DFT results

MoVC in P3m1, no. 156
functional: LDA
density of states within about 0.2 eV of the Fermi level: 0.468 states/eV per atom
mean Fermi velocity: 4.759 10⁵ m/s

In3P2As in P3m1, no. 156, +2% biaxial strain in the (0001) plane, other dimensions held
functional: LDA
energy relative to the unstrained cell: 9.210 meV/atom
mean in-plane stress, positive in tension: 2.931 GPa